amorphous In-Zn-O with In:Zn = 5:1, O atom (bonded to 3 In and 1 Zn; 2.90 Å from the defect) at an O vacancy (charge 0; the missing O was bonded to 1 In and 2 Zn; nearest metals In at 1.7 Å, Zn at 1.7 Å, Zn at 2.6 Å, In at 3.5 Å and In at 3.6 Å); LAK on r²SCAN geometries (remark: such values missed their lab check; a learned potential made the glass); ¹⁷O QCC (C_Q): -2.20 MHz
gas-phase protolysis MoO2Br2 + (CH3)3CNH2 → MoO2((CH3)3CNH)Br + HBr; ωB97X-D3(BJ); reacting Mo-Br bond length in reactant 1: 2.38 Å; Mayer bond order (MBO) of the reactive Mo–Br bond in the first reactant: 1.03; Mo Hirshfeld charge (first reactant): 0.83 e; internuclear distance of the reacting H–N bond in the second reactant: 1.02 Å; MBO of the reacting H–N bond in reactant 2: 0.99
Zn and Sn co-doped wurtzite AlN (8.33% and 8.33% of cation sites, respectively), σ = 0, single SQS configuration, Al₄₀Zn₄Sn₄N₄₈; r²SCAN+rVV10 (remark: not checked against measurements); a-axis lattice parameter: 3.148 Å; unit-cell edge c: 5.050 Å
one Ni atom on free-standing single-layer h-BN with one missing B atom, under 2% biaxial tensile strain; r²SCAN+rVV10 (remark: this method missed its lab check); binding strength at the deepest site, measured from the isolated atom (positive if bound): 8.06 eV; ΔE_TS for atom permeation, referenced to the gas-phase atom: -7.31 eV; lowest-energy-site energy with respect to bulk nickel: -3.21 eV; saddle-point energy for Ni permeation through the sheet, relative to bulk Ni: -2.47 eV; energy relative to an adatom on the pristine sheet at its deepest site: -7.25 eV; energy at the top of the pass-through path measured from the adatom state on the pristine monolayer: -6.51 eV
bare TiN(100), inhibitor layer of 1,3-dimethylimidazol-2-ylidene (bound by IMe → C5H7N2* + ½ H2), 1.78 nm² cell; optB88-vdW//r²SCAN+rVV10 (remark: r2SCAN+rVV10 missed its lab check on layers' densities and losses); incremental reaction energy per molecule from 0 to 0.6 molecules per nm²: -1.38 eV; incremental reaction energy per molecule from 0.6 to 1.1 molecules per nm²: -1.57 eV; incremental reaction energy per molecule from 1.1 to 1.7 molecules per nm²: -1.58 eV; incremental reaction energy per molecule from 1.7 to 2.2 molecules per nm²: -1.62 eV; incremental reaction energy per molecule from 2.2 to 2.8 molecules per nm²: -1.65 eV; incremental reaction energy per molecule from 2.8 to 3.4 molecules per nm²: -1.38 eV
gas-phase dissociative electron attachment e⁻ + AlHMeCl → AlHMe + Cl⁻; r²SCAN-D4//ωB97X-D3(BJ) (remark: not checked against measurements); thermochemical threshold E_th(0 K): 1.56 eV
Hf₀.₅Zr₀.₅O₂:(Gd,F) in the polar Pca2₁ phase, 3.12% cation-site Gd and 1.56% anion-site F, σ = 0, single SQS configuration, Zr₁₆Hf₁₅GdO₆₃F; DFT (PBEsol) (remark: not checked against measurements); a-axis lattice parameter: 5.253 Å; unit-cell parameter b: 5.047 Å; unit-cell edge c: 5.072 Å
BH⁺ + CO dissociation channel of isolated BH(CO)⁺; ωB97M-V//ωB97X-D3(BJ) (remark: not checked against measurements); dissociation energy at 0 K: 2.45 eV
gaseous ZrCpH3; PBE0-D3(BJ); total dipole moment: 1.53 D; orbital energy of the HOMO: -7.66 eV; theoretical HOMO/LUMO gap, ΔE_H-L: 6.00 eV; E_ZPE: 267.6 kJ/mol; standard-state entropy at 298 K: 350 J/(mol K); harmonic ν̃ of the most intense IR band: 1614 cm⁻¹
monoclinic HfO2 (space group P21/c), interstitial Ru, in the growth that favours it most, with chemical potentials relative to the elements of 0 eV for Ru; r²SCAN with HSE06 band edges (remark: a lower state may be missing; not checked against measurements); formation energy at the VBM for charge state +2: -1.18 eV; formation energy at the VBM for charge state +1: 1.47 eV; formation energy at the VBM for charge state 0: 5.19 eV; formation energy at the VBM for charge state -1: 10.05 eV; formation energy at the VBM for charge state -2: 14.60 eV; formation energy ΔE_f with the Fermi level at the center of the bandgap: 4.31 eV
an isolated pair of neutral He and Hf atoms, lowest electronic state found, head-on collision, by centre-of-mass energy; scalar-relativistic LDA (remark: not checked against measurements; lacks spin-orbit coupling, which matters here); r_min at 1 eV: 1.599 Å; r_min at 3 eV: 1.396 Å; r_min at 10 eV: 1.155 Å; r_min at 30 eV: 0.915 Å; r_min at 100 eV: 0.660 Å
polar orthorhombic HfO₂ (space group Pca2_1) with 6.25% of the cations replaced by La and 3.12% by W, fully relaxed at zero stress, one Hf₂₉La₂WO₆₄ special quasirandom structure, uniform switching path that exchanges the polar and spacer layers; DFT (PBEsol) (remark: not checked against measurements); energy offset of the reversed-polarization state from the starting state, without dopant migration: 2.4 meV per formula unit; spontaneous polarisation along c, taken as half the switched charge: 52.2 μC cm⁻²
Li3Zn2Sn4 (space group P63/mmc), r2SCAN structure; LAK + Boltzmann transport with a constant mean free path (remark: not checked against measurements); transverse orbital magnetoresistance Δρ/ρ at Bλ = 100 T nm (averaged over three axes): 3.5 %; transverse orbital magnetoresistance Δρ/ρ at Bλ = 1000 T nm (averaged over three axes): 65 %; longitudinal orbital magnetoresistance Δρ/ρ at Bℓ = 100 T nm, averaged over three axes: 1.1 %; longitudinal orbital magnetoresistance Δρ/ρ at Bℓ = 1000 T nm, averaged over three axes: 13 %
Al-terminated θ-CuAl2(110) under a thin melt-quenched SiC layer, layer of 44 atoms per nm², mean of 2 samples, cut with its top layer 1.35 Å above the next (Al) layer, termination variant 1, 163 Å² surface cell; LAK + Boltzmann transport (remark: the same calculation in r2SCAN missed its lab check on pure metals; a learned potential made the layer); diffuse scattering fraction 1 - p (0 for specular scattering): 0.871; direction-averaged (ρ − ρ_bulk)·d per surface of a thick film: 11.71 μΩ cm nm; dρ/d(1/t) per surface in the thick-film limit, J ∥ [001]: 10.47 μΩ cm nm; dρ/d(1/t) per surface in the thick-film limit, J ∥ [11̄0]: 12.95 μΩ cm nm
InGaZnO₄ (amorphous, quench rate = 3 K/ps), O atom (bonded to 2 In and 1 Ga; 2.97 Å from the defect) at interstitial H (charge -1; as a hydroxyl; nearest metals In at 2.3 Å, Ga at 2.5 Å, In at 2.5 Å, Ga at 2.8 Å and Zn at 3.0 Å); DFT (r2SCAN) (remark: not checked against measurements; a learned potential made the glass; metals trap two of the electrons, and in HSE06 such forms are almost never as stable as charge +1; without the cell's charged background, about 0.2 eV higher per unit of positive charge; with the core hole its sign may differ); O 1s binding energy shift in the initial-state approximation, relative to the O mean in the pristine film: -0.23 eV; ΔE_B(O 1s, initial state) with respect to the same site in the defect-free cell: 0.05 eV
otherwise Cl-passivated Si(001)-(2 × 1) surface, reaction Ge2H6(g) → Ge2H5* + H* (dissociative adsorption) at the two atoms of one dimer (bare Si and bare Si), A_cell = 2.36 nm²; HSE06-D3(BJ)//r²SCAN+rVV10 with a ωB97M-V cluster correction (remark: not checked against measurements); E(pre-reaction complex) − E(surface) − E(gas-phase reactant): -0.86 eV; product energy relative to the isolated reactants: -2.84 eV
H-WSTe/WSe₂ heterobilayer with AbA CaC stacking (top layer S-W-Te from the bottom up), sites labeled bottom to top, uppercase for anions and lowercase for cations, strained to the same lattice parameter; rev-vdW-DF2 (remark: not checked against measurements); electrostatic potential step Δφ across the slab (vacuum above minus below): 1411.5 mV; rigid-layer shear mode frequency: 14.4 cm⁻¹; rigid-layer breathing mode frequency: 26.2 cm⁻¹
aqueous-phase reaction of GeH₃-OH with HF and H₃O⁺ that breaks the Ge–O bond, reactants plus 3 explicit H2O, preformed etchant complex conc. 1 M, associative mechanism; r²SCAN-D4/SMD//B3LYP-D4 (remark: this method missed its lab check); ΔG(separated reactants → reactant complex) at 25 °C: 14.3 kJ/mol; ΔG(separated reactants → intermediate adduct) at 25 °C: 9.6 kJ/mol; ΔG‡(TS2) with respect to the separated reactants for Ge–O bond scission at 25 °C: 14.0 kJ/mol; ΔG of the product complex vs. separated reactants (25 °C): 4.8 kJ/mol
Cl replacing Cu at the (101)[010] STGB in θ-CuAl₂, 1 solute atom per 0.92 nm²; RPBE (remark: not checked against measurements; a lower structure of the clean boundary exists; the solute relaxes over 1 Å off that site); energy change on moving the solute from a substitutional site in bulk CuAl₂ to the most stable segregation site: -1.05 eV
α-cristobalite SiO₂(101) with a single-silanol density of 4.9 nm⁻², band of the Si-O stretch of OH bonded to Si (mixed with the motion of the slab's own bonds; bend of OH bonded to Si; the higher in wavenumber of 2 such; one mode per cell) at the reacting site after the step O-H* + HfCl4 → O-HfCl3* + HCl, 1.6 nm² per periodic cell; DFT (PBEsol) (remark: the product may have lower forms); bond length averaged over the stretching bonds: 1.628 Å
wurtzite Al0.67Sc0.33N with In on 8.33% of the cation sites, stress-free, one quasi-random Al28Sc16In4N48 cell, single domain; DFT (PBEsol) (remark: not checked against measurements); C11: 280 GPa; C12: 143 GPa; C13: 128 GPa; C33: 192 GPa; C44: 88 GPa
AlMe3 adsorbed on bare Ru(101̄0), associative (non-dissociative) adsorption at 1.09 nm⁻²; vdW-DF2 (remark: the same calculation in r2SCAN+rVV10 missed its lab check; partly dissociated, with a bond stretched by over 18%; at best metastable, as a reacted form is lower in r2SCAN+rVV10); adsorption energy referenced to half a gas-phase Al2Me6 dimer: -1.15 eV
the gas-phase dissociative electron attachment e⁻ + SiH(OEt)3 → SiH(OEt)2⁻ + OEt; r²SCAN-D4//ωB97X-D3(BJ) (remark: not checked against measurements; a structure keeps a stray imaginary mode); thermochemical threshold E_th(0 K): 3.71 eV
the aqueous equilibrium [Ag(H2O)5]⁺ + C2H2N3⁻ ⇌ [Ag(C2H2N3)(H2O)] + 4 H2O, ligand, in any protonation state: 1,2,4-triazole; DLPNO-CCSD(T)/CBS//B3LYP-D4 plus ωB97M-V/SMD solvation with no outer waters (remark: the same calculation in ωB97M-V/SMD missed its lab check; the method's mean absolute error on like measurements is 9.5 log units; a structure keeps a stray imaginary mode); log K for binding at 25 °C: 14.2
WCl₅ on a β-Si₃N₄(0001) substrate with NH₂ and NH areal densities of 6.0 and 6.0 nm⁻², respectively, associative (non-dissociative) adsorption at 0.67 nm⁻²; ωB97M-V//r²SCAN+rVV10 (remark: not checked against measurements); E_ads (negative for stable adsorption): -1.64 eV
an isolated pair of neutral Be and W atoms, lowest electronic state found, spin-unrestricted; scalar-relativistic MP2 (remark: unlike r2SCAN's); net number of unpaired spins at a separation of 0.25 Å: 2; net number of unpaired spins at a separation of 0.3 Å: 2; net number of unpaired spins at a separation of 0.35 Å: 2; net number of unpaired spins at a separation of 1.6 Å: 0.00
Si–O bond cleavage by aqueous H₂F₃⁻ in the low-k organosilicate cluster model Si(CH₃)(OH)₂-OSiH₃, explicit solvation by 3 further H2O, 1 mol dm⁻³ etchant, by an associative mechanism; PBE0-D3(BJ)/SMD//B3LYP-D4 (remark: this method missed its lab check); ΔG(separated reactants → reactant complex) at 25 °C: 6.1 kJ/mol; Gibbs free energy of the first transition state (Si-F bond formation and H transfer) relative to the separated reactants at 25 °C: 60.1 kJ/mol; Gibbs energy change from the separated reactants to the first intermediate (adduct) at 25 °C: 36.4 kJ/mol; Gibbs free energy of the second transition state (H transfer) relative to the separated reactants at 25 °C: 52.0 kJ/mol; ΔG(separated reactants → adduct Int2) at 25 °C: 51.7 kJ/mol; G_rel of TS3 (breaking Si···O bond, 2 H transfers, zero at separated reactants, 25 °C): 55.4 kJ/mol
wurtzite ZnO (space group P63mc), interstitial Ag, in the lowest form on its migration path; DFT (r2SCAN) (remark: a rival form or path lies close; not checked against measurements); lowest principal value of the force dipole tensor at defect charge q = +1, Fermi level at the top of the valence band (positive when it dilates the crystal): 17.1 eV; P_2 (principal elastic dipole components ordered P_1 ≤ P_2 ≤ P_3, positive = expansive), q = +1, E_F = E_VBM: 17.3 eV; largest eigenvalue of the defect force-dipole tensor at charge +1, with the Fermi level at the valence band edge (positive when the defect expands the lattice): 19.1 eV
gas-phase EI fragmentation AlClI + e⁻ → [AlCl]⁺ + I + 2e⁻; CCSD(T)//ωB97X-D3(BJ) (remark: not checked against measurements); thermochemical threshold E_th(0 K): 10.73 eV
Mg-doped rutile TiO₂ with 1 Mg replacing Ti and 1 O vacancy per 8 formula units, coherent (110) epitaxy on RuO₂, most stable of the configurations tested, P1, ideal rutile setting with a ≤ b, single-domain state at 0 K, strain held fixed; DFT-LDA (remark: the same calculation in r2SCAN+rVV10 missed its lab check; for one orientation of the dopants; the cell is polar, so this may be a frozen ferroelectric's response; r2SCAN+rVV10 missed a lab check of how strain shifts anatase's soft mode; undoped rutile TiO2 comes out much too soft); induced polarization along the film normal at E = 1 MV/cm (softer bias polarity): 7.75 μC cm⁻²; volumetric energy storage density (ESD) at 1 MV/cm across the film thickness in the softer bias polarity: 3.94 J/cm³
layer of N adatoms on the (110) surface of CoSi₂ with mixed Co-Si termination, slab cell with a surface area of 1.21 nm²; rev-vdW-DF2 (remark: not checked against measurements; the surface itself rearranges; at best metastable in rev-vdW-DF2; may be far too high, as forms that rebuild the surface were set aside); adsorbate formation energy averaged over the layer, 10.7 nm⁻², with the chemical potential set by N₂(g): -0.51 eV
gas-phase dissociative ionization e⁻ + SiMe4 → SiMe3⁺ + CH3 + 2 e⁻; r²SCAN-D4//ωB97X-D3(BJ) (remark: not checked against measurements); thermochemical threshold E_th(0 K): 9.92 eV